First-principles data

Q: What does r2SCAN+rVV10 give for Pd substituting for Zn in Cu2ZnSnS4 (I-42m) (1 in 4)?
A: The substitution energy is 1.93 eV.

Q: What does r²SCAN give for the (101) surface of V4FeGe3 (I4/mcm) (8.5 Å film) (remark: doubtful)?
A: The surface energy is 1.66 J/m².

Q: What does LDA give for tetragonal Hg<sub>8</sub>SeTe<sub>7</sub> (P-42m, #111) (remark: doubtful: it includes the strain energy of another functional's geometry)?
A: The formation energy is -0.15 eV per atom.

Q: What does HSE06 give for a neutral Ca-on-Mn antisite in SrCaMnO4 (I4mm) (28-atom cell, from the pure elements) (remark: doubtful: it includes the strain energy of another functional's geometry)?
A: The formation energy is 4.74 eV.

Q: What does r²SCAN give for molybdenum-site scandium (site 1 of 2) in δ-MoN (P6<sub>3</sub>mc, #186) (sublattice concentration 1/16) (remark: doubtful: a reported test of magnetic order or of stability may not show what is said of it)?
A: The mean distance from the doped site to its 6 nearest neighbours is 2.207 Å.

Q: What does r2SCAN+D3(BJ) give for a neutral V-on-Ta antisite in VTaO4 (P2/c) (24-atom cell, from the pure elements)?
A: The formation energy is 2.17 eV.

Q: What does HSE06 give for substitutional Sb on the Se site in a sheet of Ga4TeSeS2 (1/4 substitution) (remark: doubtful)?
A: The ionization energy is 5.89 eV.

Q: What does HSE06 give for Y4As3Sb (Cmmm) (remark: doubtful: it includes the strain energy of another functional's geometry)?
A: The formation energy is -1.69 eV per atom.